First-principles data

Calculations on tetragonal GeSi5TiW2 in I4mm, No. 107 with DFT (PBEsol) yield a density of states within about 0.2 eV of the Fermi level of 0.235 states/eV per atom.